DFT results

When monoclinic B2InN2Sb in Cm, #8 is calculated with PET-OMAD-S (machine-learned potential), the average volume per atom is 21 A^3/atom.
We ran PBE+D3(BJ) on HfZrCl8 in P2 and found that its average volume per atom is 27 A^3/atom.
We ran LDA on NbMo3S8 in P-6m2 (+0.75% uniaxial strain along [0001]) and found that its average volume per atom is 17 A^3/atom.
We ran LDA on trigonal GeSSe in P3m1, #156 (-0.5% uniaxial strain parallel to [1-100]) and found that its average volume per atom is 20 A^3/atom.